First-principles data

Calculations on La2CdSi [Fm-3m] with r²SCAN+D3(BJ) yield a formation energy of -0.48 eV/atom.
Calculations on Ge2N2O [Cmc21] ((001) plane strained biaxially by +1.6%) with HLE17 yield a computed smallest direct gap of 2.998 eV.
With HSE06, we obtain for Cs2KRbPt2C4 [Cm] a lowest optical phonon at the zone centre (negative if imaginary) of 32.16 cm⁻¹.
Calculations on AgNa2BiBr6 [R3] with PBEsol yield a static dielectric constant of 11.6.
Calculations on RbKBr2F2 [Cmcm] with HSE06 yield a longitudinal speed of sound in a polycrystal of 2.897 km/s, a transverse speed of sound in a polycrystal of 1.393 km/s and an elastic Debye temperature of 156.8 K.
In the lab, unstrained Mg2TiO4 (cubic, Fd-3m) shows a refractive index of 1.959 (at 589 nm). With r²SCAN, we obtain for Mg2TiO4 [P-3m1] (sheared by +1.5% between the [1-100] and [0001] axes) a lowest optical phonon at the zone centre (negative if imaginary) of 94.43 cm⁻¹, a mean electronic relative permittivity of 3.286 and a long-wavelength refractive index (mean over directions) of 1.813.
With PBEsol, we obtain for Rb2P5N [Fmmm] a hole mass (harmonic mean over directions) of 0.330 m_e and a highest zone-centre vibration of the computed cell of 1279 cm⁻¹.
With HSE06, we obtain for SnPb3O4 [I4mm] a formation energy of -1.11 eV/atom.